Task: estimate the r2SCAN result for Ba2CuZn in R3m (at 3 GPa).
Answer: electronic density of states near the Fermi level (within about 0.2 eV) 0.845 states/eV per atom and average band velocity magnitude at EF 3.851 10⁵ m/s

Task: estimate the PBEsol result for Co2HfGe2 in I4/mmm.
Answer: electronic density of states near the Fermi level (within about 0.2 eV) 0.613 states/eV per atom, G_VRH 81.03 GPa, E_Hill 211.9 GPa, second-order elastic constant C11 259.4 GPa, second-order elastic constant C12 139.1 GPa and second-order elastic constant C13 139.0 GPa

Task: estimate the PBEsol result for inverse Heusler Fe2CoSi (+0.75% (001) biaxial strain).
Answer: electronic density of states near the Fermi level (within about 0.2 eV) 0.415 states/eV per atom, average band velocity magnitude at EF 4.025 10⁵ m/s, spin polarization P close to the Fermi level 45.99 %, highest spin moment of any atom 2.629 μ_B, energy difference ΔE with respect to the unstrained lattice 0.954 meV/atom and mean in-plane stress σ∥ (positive = tensile) 1.903 GPa

Task: estimate the HSE06 result for SbGeSi6 in R3.
Answer: electronic density of states near the Fermi level (within about 0.2 eV) 0.271 states/eV per atom

Q: What does r2SCAN+D3(BJ)-ATM give for VTa in Cmmm (with the lattice vectors of VMo)?
A: The electronic density of states near the Fermi level (within about 0.2 eV) is 1.450 states/eV per atom, the average band velocity magnitude at EF is 4.536 10⁵ m/s, the direction-averaged Drude plasma frequency is 8.522 eV and the direction-averaged ρλ is 3.783 10⁻¹⁶ Ω m².

Task: estimate the r2SCAN result for Ni3Sn4 in C2/m (under +2.4% shear between [010] and [100]).
Answer: electronic density of states near the Fermi level (within about 0.2 eV) 0.396 states/eV per atom, energy difference ΔE with respect to the unstrained lattice 1.707 meV/atom and τ_shear 1.259 GPa

Q: What does r2SCAN give for rhombohedral antimony (+1% biaxial strain parallel to (11-20), zero out-of-plane strain) (remark: doubtful: the k-mesh, or the interpolation on it, may be too coarse)?
A: The electronic density of states near the Fermi level (within about 0.2 eV) is 0.052 states/eV per atom.

Task: estimate the LDA result for VAu in P4/nmm.
Answer: electronic density of states near the Fermi level (within about 0.2 eV) 1.284 states/eV per atom, average band velocity magnitude at EF 2.355 10⁵ m/s and highest spin moment of any atom 0.000 μ_B

Task: estimate the PBEsol result for InAl3N3Sb in Pm.
Answer: electronic density of states near the Fermi level (within about 0.2 eV) 0.210 states/eV per atom

Task: estimate the LDA result for MoTiCN in R3m (under 7.5 GPa).
Answer: electronic density of states near the Fermi level (within about 0.2 eV) 0.383 states/eV per atom and average band velocity magnitude at EF 5.467 10⁵ m/s

Task: estimate the SCAN result for V (vanadium) in Fm-3m.
Answer: electronic density of states near the Fermi level (within about 0.2 eV) 1.539 states/eV per atom, average band velocity magnitude at EF 3.632 10⁵ m/s and E − E_bcc 246.2 meV/atom

Q: What does PBEsol give for C15 NbCr2 (-0.8% [001] uniaxial strain)?
A: The electronic density of states near the Fermi level (within about 0.2 eV) is 1.159 states/eV per atom, the energy difference ΔE with respect to the unstrained lattice is 0.425 meV/atom and the σ (uniaxial, tension positive) is -1.254 GPa.

Task: estimate the HISS result for ordered SrAuGe0.5Si0.5 in P4mm (with the lattice vectors of Sr2Rh2GeSi).
Answer: electronic density of states near the Fermi level (within about 0.2 eV) 0.333 states/eV per atom

Task: estimate the HSE06 result for YCuAu2 in P4/mmm.
Answer: electronic density of states near the Fermi level (within about 0.2 eV) 0.469 states/eV per atom and average band velocity magnitude at EF 7.289 10⁵ m/s

Q: What does LDA give for ScRhCu2 in P4/mmm?
A: The electronic density of states near the Fermi level (within about 0.2 eV) is 0.180 states/eV per atom.

Task: estimate the vdW-DF-cx result for RuIr3 in Cmmm.
Answer: electronic density of states near the Fermi level (within about 0.2 eV) 0.906 states/eV per atom, average band velocity magnitude at EF 6.477 10⁵ m/s and ΔE (vs. I4/mmm phase) 7.59 meV/atom

Task: estimate the HISS result for NiPt5Fe2 in I4/mmm (-1.2% (001) biaxial strain).
Answer: electronic density of states near the Fermi level (within about 0.2 eV) 0.298 states/eV per atom, spin polarization P close to the Fermi level -1.18 %, highest spin moment of any atom 3.615 μ_B, energy difference ΔE with respect to the unstrained lattice 3.806 meV/atom and mean in-plane stress σ∥ (positive = tensile) -3.252 GPa

Q: What does PBEsol give for Sc3RuAg2 in P4/mmm?
A: The electronic density of states near the Fermi level (within about 0.2 eV) is 0.680 states/eV per atom, the G_VRH is 41.31 GPa, the E_Hill is 109.9 GPa, the second-order elastic constant C11 is 162.2 GPa, the second-order elastic constant C12 is 85.47 GPa and the second-order elastic constant C13 is 85.25 GPa.

Task: estimate the HSE12 result for InB4N3As2 in R3m.
Answer: electronic density of states near the Fermi level (within about 0.2 eV) 0.014 states/eV per atom

Task: estimate the PBEsol+D3(BJ) result for Ca2Li3Ga in Cm.
Answer: electronic density of states near the Fermi level (within about 0.2 eV) 0.610 states/eV per atom

Q: What does r2SCAN give for Ti2Sn in I4/mmm?
A: The electronic density of states near the Fermi level (within about 0.2 eV) is 1.083 states/eV per atom and the average band velocity magnitude at EF is 1.882 10⁵ m/s.

Q: What does HSE06 give for Ni2CuAl in P4/mmm?
A: The electronic density of states near the Fermi level (within about 0.2 eV) is 0.176 states/eV per atom, the average band velocity magnitude at EF is 6.421 10⁵ m/s, the G_VRH is 78.91 GPa, the E_Hill is 205.7 GPa, the second-order elastic constant C11 is 257.9 GPa and the second-order elastic constant C12 is 104.8 GPa.

Task: estimate the optB88-vdW result for LaPdZn2 in R3m.
Answer: electronic density of states near the Fermi level (within about 0.2 eV) 0.682 states/eV per atom and average band velocity magnitude at EF 4.370 10⁵ m/s

Q: What does GFN1-xTB (tight binding) give for Ge7C in Amm2 (+1.6% biaxial strain in the (001) plane)?
A: The electronic density of states near the Fermi level (within about 0.2 eV) is 0.155 states/eV per atom, the energy difference ΔE with respect to the unstrained lattice is 3.997 meV/atom and the mean in-plane stress σ∥ (positive = tensile) is 1.776 GPa.

Task: estimate the PBEsol result for PdZn3 in I4/mmm.
Answer: electronic density of states near the Fermi level (within about 0.2 eV) 0.213 states/eV per atom, average band velocity magnitude at EF 10.18 10⁵ m/s, direction-averaged Drude plasma frequency 7.041 eV, ab-plane unscreened plasma frequency 7.739 eV, c-axis unscreened plasma energy 5.379 eV and direction-averaged ρλ 10.92 10⁻¹⁶ Ω m²

Task: estimate the HSE12s result for BaNi3Zn2 in P6/mmm.
Answer: electronic density of states near the Fermi level (within about 0.2 eV) 0.338 states/eV per atom

Q: What does PBEsol give for Ni2Co3Pd in P-6m2 (-1.5% (11-20) biaxial strain)?
A: The electronic density of states near the Fermi level (within about 0.2 eV) is 1.029 states/eV per atom, the spin polarization P close to the Fermi level is -69.11 %, the highest spin moment of any atom is 1.796 μ_B, the energy difference ΔE with respect to the unstrained lattice is 6.536 meV/atom and the mean in-plane stress σ∥ (positive = tensile) is -6.103 GPa.

Task: estimate the r2SCAN result for ScPt2Zn in I4/mmm (-1.5% [100] uniaxial strain).
Answer: electronic density of states near the Fermi level (within about 0.2 eV) 0.277 states/eV per atom, average band velocity magnitude at EF 7.801 10⁵ m/s, energy difference ΔE with respect to the unstrained lattice 1.553 meV/atom and σ (uniaxial, tension positive) -1.975 GPa

Task: estimate the r2SCAN+SOC result for TaNbInC in P-6m2.
Answer: electronic density of states near the Fermi level (within about 0.2 eV) 0.411 states/eV per atom

Q: What does PBEsol give for Rh5Ni in P4/mmm (+1% [001] uniaxial strain)?
A: The electronic density of states near the Fermi level (within about 0.2 eV) is 1.472 states/eV per atom, the energy difference ΔE with respect to the unstrained lattice is 1.198 meV/atom and the σ (uniaxial, tension positive) is 2.665 GPa.

Q: What does HSE06 give for Ba4As in Pm-3m?
A: The electronic density of states near the Fermi level (within about 0.2 eV) is 0.973 states/eV per atom, the G_VRH is 10.05 GPa, the E_Hill is 25.13 GPa, the second-order elastic constant C11 is 35.83 GPa, the second-order elastic constant C12 is 7.19 GPa and the second-order elastic constant C44 is 7.91 GPa.

Task: estimate the PBEsol result for LaIrZn in P-6m2.
Answer: electronic density of states near the Fermi level (within about 0.2 eV) 0.462 states/eV per atom and average band velocity magnitude at EF 4.219 10⁵ m/s